crystal  space group  case  method  remark  result
KScSe2(11-20) surface  R-3m  3.9 Å film  PBEsol  -  calculated E_gap 2.36 eV
Au4Cu3  I4/mmm  -  EAM (force field)  doubtful: it relaxed to a cell whose proportions differ from the given one's by over 8%  lowest q = 0 optical phonon frequency ν_opt (minus sign if imaginary) 46.28 cm^-1